Formula	Space group	System	Functional	Result
tetragonal Ta2Al	I4_1/amd	-	r2SCAN	lattice constant a 3.975 Å; lattice constant c 26.01 Å
monoclinic Co3NiP4	Pm	-	r2SCAN	lattice constant a 5.046 Å; lattice constant b 3.271 Å; lattice constant c 5.561 Å
Hf2AsP	R-3m	W substituting for Hf, 1 in 32	r2SCAN	lattice constant a 3.741 Å; lattice constant c 18.50 Å; mean distance from the doped site to its 6 nearest neighbours 2.637 Å; change in volume per atom -0.430 %
cubic Co3Ga	Fm-3m	-	r2SCAN	lattice constant a 5.670 Å
cubic ZrIrNiAl	F-43m	-	r2SCAN	lattice constant a 6.230 Å; density 10.14 g/cm³; mean distance to the nearest neighbour 2.698 Å; shortest distance between two atoms 2.698 Å
Ga5Al3As2Sb6	Pm	-	r2SCAN	lattice constant a 7.367 Å; lattice constant b 4.257 Å; lattice constant c 14.02 Å
trigonal ScTeI	P3m1	-	r2SCAN+D3(BJ)	lattice constant a 4.108 Å; lattice constant c 6.832 Å; density 4.981 g/cm³; mean distance to the nearest neighbour 2.895 Å; mean spacing of the layers 6.832 Å
V3B2	P4/mbm	Te substituting for B, 1 in 12	r2SCAN	lattice constant a 5.818 Å; lattice constant c 3.070 Å; mean distance from the doped site to its nearest neighbour 2.178 Å; change in volume per atom 6.393 %